Computed values

Task: estimate the DD-PBE0 on HSE06 geometries result for a Si substitutional on Al adjacent to an Al vacancy (Si<sub>Al</sub>–V<sub>Al</sub>) in 2H-aluminum nitride (charge -1, spin 1/2, about C1 symmetry, nucleus: Al with 4 N at 1.87 to 1.90 Å, 1.87 Å from the atom with the most spin, the lower in isotropic coupling's size of 2 such).
Answer: e²qQ/h of ²⁷Al 3.70 MHz and N↑ − N↓ in the atom's Voronoi cell 0.002 electrons

Task: estimate the HSE06-D3(BJ)//r2SCAN+rVV10 result for the reaction N-H* + Ti(OMe)4 → N-Ti(OMe)3* + MeOH (first ligand exchange) on β-Si<sub>3</sub>N<sub>4</sub>(0001) surface with 6.0 NH<sub>2</sub>/nm² and 6.0 NH/nm² (calculated in a cell of 1.50 square nanometers).
Answer: vacuum-aligned lowest empty level of the slab after reaction and purge of any gaseous product -1.16 eV

Task: estimate the HSE06 result for Al on a lattice site adjacent to Sn on a lattice site (Al<sub>Si</sub>–Sn<sub>Si</sub>) in diamond cubic silicon (space group Fd-3m, #227) (total magnetic moment 1 μB for q = 0 and 0 μB for q = -1) (remark: the pair isn't bound at some charges; such energies were too low in their lab check).
Answer: vertical photoluminescence energy for electron capture at charge 0 0.79 eV and vertical photoionization energy for hole emission from charge state 0 0.35 eV

Q: What does HISS give for a Ti vacancy (V<sub>Ti</sub>) in anatase titania (space group I4<sub>1</sub>/amd, #141) (μ<sub>tot</sub>(q = -1) = 1 μB, μ<sub>tot</sub>(q = -2) = 0 μB, q = -2 in a metastable atomic configuration) (remark: one charge is never the lowest (negative U))?
A: The total mass-weighted distortion ΔQ (-1/-2) is 2.04 amu^½ Å and the max. atomic displacement, -1/-2 is 0.17 angstrom.

Task: estimate the rev-vdW-DF2 result for C<sub>2</sub>H<sub>5</sub> on Ir(111) with 1.9 hfac nm⁻² preadsorbed (1.61 nm² cell, hfac: hexafluoroacetylacetonate).
Answer: adsorbate net charge from Bader charge analysis 0.00 e, Δφ on adsorption -0.23 eV and harmonic ν<sub>max</sub> of the adsorbate 2991 1/cm

Task: estimate the r2SCAN on r2SCAN+rVV10 geometries result for a surface Hf atom (bonded to 7 O; 2.6 Å below the adsorbate-free surface's top heavy atom) beside intact adsorbed Ta(NMe2)5 on amorphous HfO2 with 6.7 OH per nm² (coverage 0.84 per nm²) (remark: one small patch, and a learned potential made the glass; a bond of the surface opens).
Answer: ground-state partial charge on Hf from Bader analysis 2.65 e and final-state partial charge on Hf from Bader analysis, including the charge of the core hole 2.80 e

Q: What does ωB97M-V/C-PCM//B3LYP-D4 give for the aqueous cleavage of the In-As bond of In(OH)2(H2O)-AsH2 (a cluster model of InAs) by acid hydrolysis with H3O⁺ (no further explicit waters, etchant at 1 mol/L, hydrolysis) (remark: this method missed its lab check; includes the metal's uptake of water; the metal may hold too few waters; with so few waters the separated reactants lie too high, so the etchant seems too reactive)?
A: The Gibbs free energy of association of the separated reactants into the reactant complex at 25 °C is -121.1 kJ mol⁻¹, the Gibbs energy of the first transition state relative to the separated reactants, 2 H transfers, 25 °C is 23.5 kJ mol⁻¹, the G<sub>rel</sub> of the intermediate (bond retained, no new ligand but H₂O on the metal, T = 25 °C, isolated reactants as zero) is -44.6 kJ mol⁻¹, the G<sub>rel</sub>(TS2) at 25 °C (In–As bond rupture, isolated reactants = 0) is -2.8 kJ mol⁻¹ and the relative Gibbs energy of the post-reaction complex (25 °C, separated reactants as zero) is -5.6 kJ mol⁻¹.

Task: estimate the HSE06 result for interstitial Pt in FeSi-type RuSi (space group P213) (remark: an unsure finite-size correction; a lower state may be missing; spin-orbit coupling matters here, and is left out; less sure for a partly filled d or f shell; a charge may not be stable; this method missed its lab check).
Answer: (+1/0) donor level above the valence band 0.14 eV, (+1/0) donor level below the conduction band 0.60 eV, (0/-1) acceptor level above the valence band 0.35 eV, (0/-1) acceptor level below the conduction band 0.39 eV, (-1/-2) double acceptor level above the valence band 0.47 eV and (-1/-2) double acceptor level below the conduction band 0.27 eV